Simulation summary

Co2FeGa in Fm-3m was studied in r2SCAN, where its ΘD (elastic) equals 507.2 K.
Within PET-OMat-S (machine-learned potential), Fe5Ge2Si in Fmmm (remark: not the ground state) is found to have a ΘD (elastic) of 478.8 K.
AgHf in P4/nmm was studied in vdW-DF2, where its ΘD (elastic) equals 225.0 K.
As measured, Li (P63/mmc) has a Debye temperature of 355 K (hcp, calorimetric). Within MACE-MPA-0 (machine-learned potential), hcp Li in P63/mmc is found to have a ΘD (elastic) of 387.0 K.
Within r2SCAN, Nb6NiV5 in Immm is found to have a ΘD (elastic) of 270.4 K.
Within rVV10, LiNaS4V2 in P-3m1 is found to have a ΘD (elastic) of 517.5 K.
Within PBEsol, Cs3H4KPd2 in Amm2 is found to have a ΘD (elastic) of 124.0 K.
Within EAM (force field), AgMo in R-3m is found to have a ΘD (elastic) of 258.1 K.
Within PBEsol, AgCdTi4 in Pmmn is found to have a ΘD (elastic) of 323.6 K.
B2CaSe4 in Cccm was studied in PBEsol, where its ΘD (elastic) equals 305.5 K.
Within PET-MAD-S 1.6 (machine-learned potential), BIn5Sb6 in C222 is found to have a ΘD (elastic) of 216.6 K.
Within r2SCAN, B2PSb in I-42d is found to have a ΘD (elastic) of 674.9 K.